DFT results

crystal, space group, functional, result
Nb₃Sc₁₁O₂₄, "P1, No. 1", HSE06, theoretical minimum direct band gap 4.85 eV; theoretical band gap with SOC 4.79 eV
Na3PO4·3H2O, R3, r2SCAN, electron density-of-states effective mass 0.48 m_0; CB effective density of states at 300 K 8.4e+18 cm⁻³; energy distance from the lowest conduction band to the next 4.46 eV; hole effective mass 25 m_0; DOS effective mass m*_DOS (holes) 34 m_0; effective valence band density of states (300 K) 5e+21 cm⁻³